Task: estimate the GGA-PBEsol result for rhombohedral Cu₃NbSe₃Te in R3m.
Answer: static dielectric constant 9

Task: estimate the GGA-PBEsol result for monoclinic Br₃CaIK₂ in Cm (+2% uniaxial strain along [010]).
Answer: static dielectric constant 8